Simulation summary

Compound, Symmetry, System, Theory, Remark, Surface energy σ [J/m²]
(111)-oriented double perovskite Ba₂YSbO₆ surface, -, -, r²SCAN, -, 1.68
(01-2)-oriented triclinic InSiS₃ surface, P1, -, r²SCAN, -, 0.39
(110)-oriented orthorhombic PbCu₂Se₂S surface, Cmc2₁, -, r²SCAN, -, 0.24
"(50-2)-oriented monoclinic 2,4,6-trichloro-1,3,5-triazine surface", C2/c, -, r2SCAN+D4, -, 0.14
(001)-oriented tetragonal Mn₄N₃ surface, I4/mmm, -, r²SCAN, -, 1.12
(10-11)-oriented hexagonal TiCrAs surface, P-62m, -, r²SCAN, -, 1.57
CoF3, R-3c, (01-12) surface, r²SCAN, -, 0.48
(210)-oriented cubic antiperovskite Sr₃AsN surface, -, -, r²SCAN, may be polar, 0.81